Computed values

Crystal  Space group  Method  Result
tin phosphide (Sn3P4)  R-3m  r2SCAN+rVV10  number of electrons in occupied 5s states per Sn atom 1.5; DOS-weighted average of E − E_F over occupied Sn 5s states -7.42 eV; number of electrons in occupied 5p states per Sn atom 2.2; DOS-weighted average of E − E_F over occupied Sn 5p states -4.56 eV; number of electrons in occupied 3p states per P atom 3.6; DOS-weighted average of E − E_F over occupied P 3p states -4.11 eV
SrMgIn2  P4/mmm  DFT (r2SCAN)  number of electrons in occupied 5s states per In atom 1.5; DOS-weighted average of E − E_F over occupied In 5s states -5.24 eV; number of electrons in occupied 5p states per In atom 2.7; DOS-weighted average of E − E_F over occupied In 5p states -2.12 eV
RbPO2F2  Pnma  DFT (r2SCAN)  number of electrons in occupied 4p states per Rb atom 6.0; centroid of the occupied Rb 4p PDOS (E_VBM = 0) -7.61 eV; number of electrons in occupied 3p states per P atom 1.1; centroid of the occupied P 3p PDOS (E_VBM = 0) -4.46 eV; number of electrons in occupied 2p states per O atom 5.0; centroid of the occupied O 2p PDOS (E_VBM = 0) -1.52 eV
LaNCl3  P-1  r2SCAN+rVV10  number of electrons in occupied 3p states per Cl atom 5.4; centroid of the occupied Cl 3p PDOS (E_VBM = 0) -1.11 eV
PdAsSe  P21/c  DFT (r2SCAN)  number of electrons in occupied 4d states per Pd atom 9.0; DOS-weighted average of E − E_F over occupied Pd 4d states -3.83 eV; number of electrons in occupied 4s states per As atom 1.8; DOS-weighted average of E − E_F over occupied As 4s states -11.14 eV; number of electrons in occupied 4p states per As atom 3.2; DOS-weighted average of E − E_F over occupied As 4p states -4.05 eV
ordered Cr2Ga0.5Al0.5  P4/mmm  DFT (r2SCAN)  number of electrons in occupied 3d states per Cr atom 5.1; DOS-weighted average of E − E_F over occupied Cr 3d states -2.59 eV; number of electrons in occupied 4s states per Ga atom 1.1; DOS-weighted average of E − E_F over occupied Ga 4s states -7.71 eV; number of electrons in occupied 4p states per Ga atom 2.4; DOS-weighted average of E − E_F over occupied Ga 4p states -3.93 eV
lithium magnesium platinum silicide (Li2MgPt2Si2)  R-3m  DFT (r2SCAN)  number of electrons in occupied 5d states per Pt atom 9.2; DOS-weighted average of E − E_F over occupied Pt 5d states -3.98 eV; number of electrons in occupied 3p states per Si atom 3.3; DOS-weighted average of E − E_F over occupied Si 3p states -3.58 eV
ErCsGeSe3  P21/m  r2SCAN+rVV10  number of electrons in occupied 4p states per Se atom 4.7; centroid of the occupied Se 4p PDOS (E_VBM = 0) -2.22 eV